crystal; space group; case; functional; result
VFe5Ni6; No. 12; -; r2SCAN+SOC; "MAE density 0.029 MJ/m³; magneto-crystalline anisotropy energy E_MCA 0.0020 meV per magnetic atom"
barium metasilicate; No. 19; at 300 K; r2SCAN meta-GGA; "lattice thermal conductivity along the a axis 2.8 W m-1 K-1; lattice thermal conductivity along [010] 0.91 W m-1 K-1; κph ∥ c 0.92 W m-1 K-1"
WFeRhPt; No. 119; -; r2SCAN+SOC; Rh orbital moment for magnetization along the a axis 0.001 μB
BaGa4O7; No. 31; nickel-on-gallium substitution (Ni_{Ga}), site 4b at 0.25 0.19 0.48; r2SCAN with HSE06 band edges; ε(+3/+1) − Ev 0.14 eV
SrLa2Rh; No. 194; -; r2SCAN meta-GGA; "EFG Vzz (Sr) 0.01 ×10²¹ V/m²; EFG Vzz (La) 1.42 ×10²¹ V/m²; asymmetry parameter of the electric field gradient at La 0.00; size of the La NMR quadrupolar coupling CQ 7.07 MHz; maximum lanthanum nuclear quadrupole resonance (NQR) frequency 1.51 MHz; EFG Vzz (Rh) -2.07 ×10²¹ V/m²"
Y3ScSn2; No. 72; -; r2SCAN meta-GGA; Curie-Weiss temperature θCW 12 K
Sb2TeSe2(0001)/As2Te3(001) interface; -; -; r2SCAN+rVV10; interfacial dipole shift -0.18 eV
La2AuZn; Pmma; 197Au Mössbauer spectrum; r2SCAN meta-GGA; "Au quadrupole splitting -0.50 mm/s; EFG Vzz (Au) -4.60 ×10²¹ V/m²; asymmetry parameter of the electric field gradient at Au 0.33"